Task: estimate the GLLB-SC result for ZnCd₂F₆ (space group Immm).
Answer: calculated smallest valence-to-conduction band gap at the same k-point 6.237 eV

Task: estimate the HSEsol result for PbZrO₃ (lead(II) zirconate) (space group Amm2).
Answer: calculated smallest valence-to-conduction band gap at the same k-point 3.885 eV

Task: estimate the r2SCAN result for SnHfO₄ (space group P-4m2).
Answer: calculated smallest valence-to-conduction band gap at the same k-point 2.716 eV

Task: estimate the HSE06 result for TiO₂ (titanium(IV) oxide) (space group P3₂21) (fixed GeO₂ cell).
Answer: calculated smallest valence-to-conduction band gap at the same k-point 5.380 eV
Experimentally, unstrained TiO2 (anatase, I41/amd) has a smallest direct gap of 3.5 eV.

Task: estimate the PBEsol result for WSnO₅ (space group Pmn2₁) (-2.4% [001] uniaxial strain).
Answer: calculated smallest valence-to-conduction band gap at the same k-point 1.057 eV

Q: What does PBEsol give for 2H-YCuO2 (space group P63/mmc) (at 6 GPa)?
A: The calculated smallest valence-to-conduction band gap at the same k-point is 2.741 eV.

Q: What does PBE give for a sheet of BiSb₅Te₉ (uniaxially strained in-plane by +2%, normal to a shortest lattice vector)?
A: The calculated smallest valence-to-conduction band gap at the same k-point is 0.853 eV.

Task: estimate the HSE06@PBE result for W2Mo2SeTe7 (space group P3m1) (-3% biaxial strain in the (0001) plane).
Answer: calculated smallest valence-to-conduction band gap at the same k-point 1.295 eV